Relaxed structures from a DFT study of these cases, among others:
- the reaction HCl(g) → HCl(surface, split or whole) on Ge(100)-(2×1), with one H on each dimer atom, after adsorbing 0.8 HCl per nm²
- the removal of one surface atom as GeH2(g) on Ge(100)-(2×1), with one H on each dimer atom, after adsorbing 0.8 HCl per nm²
- the removal of one surface atom as GeH(g) on Ge(100)-(2×1), with one H on each dimer atom
- the reaction HCl(g) → HCl(surface, split or whole) on Ge(100)-(2×1), with one H on each dimer atom, after adsorbing 1.6 HCl per nm²
- the removal of one surface atom as GeH2(g) on Ge(100)-(2×1), with one H on each dimer atom, after adsorbing 1.6 HCl per nm²
- the removal of one surface atom as GeCl2(g) on Ge(100)-(2×1), with one H on each dimer atom, after adsorbing 1.6 HCl per nm²
- the reaction HCl(g) → HCl(surface, split or whole) on Ge(100)-(2×1), with one H on each dimer atom, after adsorbing 2.3 HCl per nm²
- the removal of one surface atom as GeH2(g) on Ge(100)-(2×1), with one H on each dimer atom, after adsorbing 2.3 HCl per nm²

They can include metastable forms and reference structures, such as a clean host or a free molecule. Learned potentials proposed many of the starting structures, and made any amorphous part.

The surface at one coverage (ClGe56H25), relaxed in r2SCAN+rVV10 with the first 32 atoms held:
82
Lattice="11.3135 0 0 0 11.3135 0 0 0 30" pbc="T T F"
H 3.677 0.849 2.007
H 9.331 0.846 2
H 4.808 1.98 2.007
H 10.467 1.982 2
H 0.846 3.674 2
H 6.505 3.677 2.007
H 1.982 4.811 2
H 7.637 4.808 2.007
H 3.674 6.503 2
H 9.334 6.505 2.007
H 4.811 7.639 2
H 10.465 7.637 2.007
H 0.849 9.334 2.007
H 6.503 9.331 2
H 1.98 10.465 2.007
H 7.639 10.467 2
Ge 2.828 0 2.937
Ge 8.485 0 2.937
Ge 0 2.828 2.937
Ge 5.657 2.828 2.937
Ge 2.828 5.657 2.937
Ge 8.485 5.657 2.937
Ge 0 8.485 2.937
Ge 5.657 8.485 2.937
Ge 1.414 1.414 4.352
Ge 7.071 1.414 4.352
Ge 4.243 4.243 4.352
Ge 9.899 4.243 4.352
Ge 1.414 7.071 4.352
Ge 7.071 7.071 4.352
Ge 4.243 9.899 4.352
Ge 9.899 9.899 4.352
Ge 11.312 0.015 5.758
Ge 8.489 2.813 5.758
Ge 2.801 2.857 5.757
Ge 0.021 5.635 5.753
Ge 5.642 5.659 5.757
Ge 2.842 8.485 5.758
Ge 8.462 8.507 5.755
Ge 5.684 11.287 5.755
Ge 4.242 1.413 7.068
Ge 7.043 4.214 7.128
Ge 9.901 7.072 7.074
Ge 1.444 9.929 7.131
Ge 9.901 1.414 7.205
Ge 4.242 7.071 7.201
Ge 1.407 4.246 7.251
Ge 7.076 9.899 7.251
Ge 8.485 5.652 8.436
Ge 0.004 8.488 8.437
Ge 2.878 0.05 8.509
Ge 5.613 2.777 8.505
Ge 8.52 0.01 8.675
Ge 11.286 2.815 8.676
Ge 2.831 5.694 8.667
Ge 5.639 8.463 8.667
Ge 1.46 1.367 10.004
Ge 7.031 1.455 10.002
Ge 4.266 4.192 9.985
Ge 9.822 4.323 9.989
Ge 7.164 7.017 9.973
Ge 1.335 7.159 9.99
Ge 9.989 9.821 9.987
Ge 4.194 9.943 10.003
Ge 6.198 5.116 11.181
Ge 10.785 6.189 11.247
Ge 9.024 7.959 11.25
Ge 7.971 3.341 11.252
Ge 2.303 9.016 11.257
Ge 0.536 10.784 11.253
Ge 2.738 2.917 11.382
Ge 5.746 11.223 11.375
H 1.735 3.921 11.97
H 6.749 10.221 11.968
H 5.05 0.611 12.544
H 3.447 2.224 12.546
H 8.304 3.023 12.717
H 11.155 5.816 12.692
H 8.639 8.334 12.689
H 2.665 8.642 12.702
H 0.156 11.148 12.698
Cl 5.657 5.67 13.231

The surface at one coverage (Cl2Ge56H26), relaxed in r2SCAN+rVV10 with the first 32 atoms held:
84
Lattice="11.3135 0 0 0 11.3135 0 0 0 30" pbc="T T F"
H 3.677 0.849 2.007
H 9.331 0.846 2
H 4.808 1.98 2.007
H 10.467 1.982 2
H 0.846 3.674 2
H 6.505 3.677 2.007
H 1.982 4.811 2
H 7.637 4.808 2.007
H 3.674 6.503 2
H 9.334 6.505 2.007
H 4.811 7.639 2
H 10.465 7.637 2.007
H 0.849 9.334 2.007
H 6.503 9.331 2
H 1.98 10.465 2.007
H 7.639 10.467 2
Ge 2.828 0 2.937
Ge 8.485 0 2.937
Ge 0 2.828 2.937
Ge 5.657 2.828 2.937
Ge 2.828 5.657 2.937
Ge 8.485 5.657 2.937
Ge 0 8.485 2.937
Ge 5.657 8.485 2.937
Ge 1.414 1.414 4.352
Ge 7.071 1.414 4.352
Ge 4.243 4.243 4.352
Ge 9.899 4.243 4.352
Ge 1.414 7.071 4.352
Ge 7.071 7.071 4.352
Ge 4.243 9.899 4.352
Ge 9.899 9.899 4.352
Ge 11.298 0.004 5.758
Ge 2.828 2.841 5.757
Ge 8.502 2.826 5.762
Ge 0.005 5.639 5.763
Ge 5.652 5.675 5.763
Ge 2.829 8.473 5.758
Ge 8.468 8.488 5.762
Ge 5.672 11.31 5.758
Ge 4.273 1.441 7.134
Ge 7.103 4.276 7.139
Ge 9.867 7.037 7.139
Ge 1.384 9.872 7.134
Ge 9.901 1.413 7.207
Ge 1.42 4.238 7.206
Ge 4.236 7.076 7.207
Ge 7.069 9.901 7.207
Ge 2.829 0 8.456
Ge 5.709 2.875 8.526
Ge 11.262 8.438 8.526
Ge 8.486 0 8.639
Ge 0.018 2.814 8.638
Ge 2.829 5.656 8.642
Ge 8.486 5.656 8.614
Ge 5.64 8.498 8.639
Ge 1.47 1.335 9.992
Ge 7.039 1.452 10.005
Ge 4.295 4.22 10.005
Ge 9.908 4.241 10.028
Ge 1.363 7.092 10.005
Ge 7.064 7.072 10.029
Ge 9.931 9.861 10.005
Ge 4.187 9.978 9.992
Ge 3.383 2.279 11.211
Ge 2.273 9.035 11.212
Ge 5.16 0.509 11.261
Ge 0.496 10.804 11.261
Ge 8.596 2.707 11.392
Ge 0.094 5.571 11.411
Ge 5.551 5.753 11.409
Ge 8.365 8.616 11.391
H 9.578 1.687 11.991
H 4.541 6.721 12.033
H 7.375 9.643 11.964
H 1.092 4.613 12.069
H 6.295 5.036 12.535
H 10.644 6.307 12.512
H 7.903 3.42 12.554
H 9.043 7.918 12.57
H 5.478 0.172 12.723
H 0.178 11.143 12.723
Cl 2.917 2.74 13.301
Cl 2.737 8.578 13.303

The surface at one coverage (Cl3Ge56H27), relaxed in r2SCAN+rVV10 with the first 32 atoms held:
86
Lattice="11.3135 0 0 0 11.3135 0 0 0 30" pbc="T T F"
H 3.677 0.849 2.007
H 9.331 0.846 2
H 4.808 1.98 2.007
H 10.467 1.982 2
H 0.846 3.674 2
H 6.505 3.677 2.007
H 1.982 4.811 2
H 7.637 4.808 2.007
H 3.674 6.503 2
H 9.334 6.505 2.007
H 4.811 7.639 2
H 10.465 7.637 2.007
H 0.849 9.334 2.007
H 6.503 9.331 2
H 1.98 10.465 2.007
H 7.639 10.467 2
Ge 2.828 0 2.937
Ge 8.485 0 2.937
Ge 0 2.828 2.937
Ge 5.657 2.828 2.937
Ge 2.828 5.657 2.937
Ge 8.485 5.657 2.937
Ge 0 8.485 2.937
Ge 5.657 8.485 2.937
Ge 1.414 1.414 4.352
Ge 7.071 1.414 4.352
Ge 4.243 4.243 4.352
Ge 9.899 4.243 4.352
Ge 1.414 7.071 4.352
Ge 7.071 7.071 4.352
Ge 4.243 9.899 4.352
Ge 9.899 9.899 4.352
Ge 5.657 0.001 5.757
Ge 2.835 2.825 5.765
Ge 8.488 2.838 5.76
Ge 5.662 5.639 5.758
Ge -0.001 5.66 5.763
Ge 2.806 8.494 5.758
Ge 8.487 8.48 5.76
Ge 0.012 11.312 5.76
Ge 9.935 1.444 7.148
Ge 4.205 7.041 7.122
Ge 4.255 1.412 7.185
Ge 1.416 4.245 7.166
Ge 7.077 4.237 7.197
Ge 9.895 7.069 7.187
Ge 1.407 9.905 7.207
Ge 7.07 9.899 7.157
Ge 8.514 0.03 8.517
Ge 5.608 8.448 8.501
Ge 2.833 0.02 8.612
Ge 5.668 2.817 8.622
Ge 0.016 2.856 8.595
Ge 2.826 5.647 8.588
Ge 8.482 5.662 8.622
Ge 11.292 8.483 8.62
Ge 7.125 1.391 10.005
Ge 1.477 1.497 10.001
Ge 9.9 4.24 10.024
Ge 4.261 4.261 10.007
Ge 1.398 7.052 10.001
Ge 6.989 7.072 9.974
Ge 4.254 9.868 9.973
Ge 9.806 9.879 9.983
H 0.611 0.647 10.929
H 10.605 10.707 10.988
Ge 7.912 8.96 11.197
Ge 6.166 10.784 11.206
Ge 8.694 2.623 11.395
Ge 2.995 2.75 11.395
Ge 5.618 5.697 11.415
Ge 11.2 5.764 11.403
Ge 2.888 8.415 11.374
H 9.733 1.615 11.902
H 3.985 1.759 12.014
H 10.225 6.751 12.05
H 6.539 4.825 12.277
H 2.263 3.473 12.525
H 0.635 5.023 12.512
H 8.025 3.261 12.61
Cl 1.616 9.701 12.625
Ge 4.222 7.048 12.858
Cl 8.353 8.493 13.28
Cl 5.72 11.213 13.296
H 3.291 6.152 13.675
H 5.06 7.926 13.782

The surface at one coverage (Cl4Ge56H28), relaxed in r2SCAN+rVV10 with the first 32 atoms held:
88
Lattice="11.3135 0 0 0 11.3135 0 0 0 30" pbc="T T F"
H 3.677 0.849 2.007
H 9.331 0.846 2
H 4.808 1.98 2.007
H 10.467 1.982 2
H 0.846 3.674 2
H 6.505 3.677 2.007
H 1.982 4.811 2
H 7.637 4.808 2.007
H 3.674 6.503 2
H 9.334 6.505 2.007
H 4.811 7.639 2
H 10.465 7.637 2.007
H 0.849 9.334 2.007
H 6.503 9.331 2
H 1.98 10.465 2.007
H 7.639 10.467 2
Ge 2.828 0 2.937
Ge 8.485 0 2.937
Ge 0 2.828 2.937
Ge 5.657 2.828 2.937
Ge 2.828 5.657 2.937
Ge 8.485 5.657 2.937
Ge 0 8.485 2.937
Ge 5.657 8.485 2.937
Ge 1.414 1.414 4.352
Ge 7.071 1.414 4.352
Ge 4.243 4.243 4.352
Ge 9.899 4.243 4.352
Ge 1.414 7.071 4.352
Ge 7.071 7.071 4.352
Ge 4.243 9.899 4.352
Ge 9.899 9.899 4.352
Ge 5.657 0 5.76
Ge 2.826 2.832 5.76
Ge 8.474 2.827 5.76
Ge 0 5.653 5.751
Ge 5.672 5.659 5.758
Ge 2.819 8.509 5.763
Ge 8.475 8.489 5.765
Ge 0.008 11.295 5.764
Ge 9.871 1.376 7.142
Ge 4.274 7.114 7.131
Ge 4.241 1.412 7.168
Ge 1.411 4.248 7.166
Ge 7.074 4.241 7.193
Ge 9.896 7.06 7.157
Ge 1.415 9.904 7.224
Ge 7.06 9.905 7.187
Ge 11.293 2.775 8.516
Ge 2.879 5.701 8.506
Ge 2.861 0.018 8.629
Ge 5.639 2.828 8.594
Ge 8.513 5.646 8.605
Ge 11.288 8.447 8.596
Ge 5.667 8.483 8.616
Ge 8.482 11.294 8.607
Ge 7.053 1.407 9.993
Ge 1.458 1.508 9.981
Ge 9.964 4.203 9.985
Ge 4.216 4.278 9.97
Ge 1.452 7.043 9.973
Ge 7.088 7.051 10.004
Ge 9.835 9.812 10
Ge 4.267 9.901 10.058
H 0.628 0.667 10.949
H 10.715 10.669 10.907
Ge 0.577 5.114 11.215
Ge 2.37 3.36 11.252
Ge 5.501 5.801 11.328
Ge 5.551 0.145 11.424
Ge 8.49 2.835 11.354
Ge 8.551 8.345 11.418
Ge 2.553 8.725 11.354
H 1.467 9.788 11.608
H 4.473 6.855 11.764
H 4.542 1.143 12.013
H 9.522 7.374 12.095
H 7.698 3.677 12.362
H 7.781 9.112 12.488
Cl 9.705 1.54 12.627
H 6.074 5.181 12.602
H 6.316 10.803 12.565
H 2.697 3.03 12.713
Cl 0.107 5.619 13.291
Ge 3.072 7.973 13.609
H 3.043 6.487 13.95
Cl 5.043 8.667 14.19
Cl 1.679 8.958 14.926

A gas (Cl2GeH, net moment 1 μB), relaxed in r2SCAN+rVV10:
4
Cl2GeH
Ge 0.163 -0.179 -0.499
H 1.29 -0.847 0.327
Cl 0.258 1.934 -0.102
Cl -1.71 -0.909 0.274

The surface at one coverage (Cl6Ge56H30), relaxed in r2SCAN+rVV10 with the first 32 atoms held:
92
Lattice="11.3135 0 0 0 11.3135 0 0 0 30" pbc="T T F"
H 3.677 0.849 2.007
H 9.331 0.846 2
H 4.808 1.98 2.007
H 10.467 1.982 2
H 0.846 3.674 2
H 6.505 3.677 2.007
H 1.982 4.811 2
H 7.637 4.808 2.007
H 3.674 6.503 2
H 9.334 6.505 2.007
H 4.811 7.639 2
H 10.465 7.637 2.007
H 0.849 9.334 2.007
H 6.503 9.331 2
H 1.98 10.465 2.007
H 7.639 10.467 2
Ge 2.828 0 2.937
Ge 8.485 0 2.937
Ge 0 2.828 2.937
Ge 5.657 2.828 2.937
Ge 2.828 5.657 2.937
Ge 8.485 5.657 2.937
Ge 0 8.485 2.937
Ge 5.657 8.485 2.937
Ge 1.414 1.414 4.352
Ge 7.071 1.414 4.352
Ge 4.243 4.243 4.352
Ge 9.899 4.243 4.352
Ge 1.414 7.071 4.352
Ge 7.071 7.071 4.352
Ge 4.243 9.899 4.352
Ge 9.899 9.899 4.352
Ge 8.491 2.825 5.697
Ge 2.835 8.482 5.697
Ge 0.001 0.002 5.761
Ge 2.829 2.826 5.761
Ge -0.001 5.653 5.817
Ge 5.658 5.659 5.76
Ge 8.486 8.483 5.761
Ge 5.656 11.31 5.817
Ge 9.869 1.448 7.124
Ge 7.117 4.218 7.105
Ge 4.214 7.106 7.123
Ge 1.46 9.874 7.105
Ge 4.207 1.438 7.227
Ge 1.438 4.202 7.226
Ge 9.865 7.094 7.226
Ge 7.094 9.859 7.226
Ge 8.489 0.046 8.587
Ge 11.262 2.809 8.612
Ge 5.704 2.861 8.562
Ge 8.422 5.646 8.606
Ge 2.834 5.703 8.585
Ge 0.048 8.517 8.563
Ge 5.606 8.466 8.612
Ge 2.764 11.301 8.606
Ge 4.797 4.794 9.774
Ge 10.452 10.449 9.774
Ge 0.9 0.941 9.908
Ge 6.559 6.599 9.908
Ge 7.044 1.422 10.001
Ge 9.883 4.285 10.015
Ge 1.39 7.076 10.001
Ge 4.226 9.941 10.016
Ge 8.643 2.662 11.334
Ge 2.992 8.313 11.333
Ge 0.038 5.634 11.409
Ge 5.677 11.309 11.41
H 9.689 1.599 11.719
H 4.044 7.249 11.702
Cl 4.384 4.163 11.844
Cl 10.041 9.814 11.844
H 0.973 4.704 12.178
H 6.6 10.398 12.212
H 4.851 0.876 12.342
Ge 1.452 1.265 12.252
Ge 7.102 6.945 12.251
H 10.544 6.498 12.371
H 2.072 2.636 12.454
H 7.63 8.354 12.456
H 2.49 0.196 12.588
H 8.206 5.945 12.588
H 0.226 1.08 13.131
H 5.889 6.682 13.128
Ge 7.931 3.221 13.574
Ge 2.293 8.841 13.586
H 6.773 4.136 13.941
H 1.116 9.724 13.972
Cl 7.513 1.311 14.497
Cl 9.704 4.014 14.533
Cl 1.928 6.911 14.492
Cl 4.056 9.663 14.537
